{"compound": "orthorhombic ordered W0.25Mo0.75C", "space_group": "Pmn21, No. 31", "method": "DFT (r2SCAN)", "density of states within about 0.4 eV of the Fermi level [states/eV per atom]": 0.194}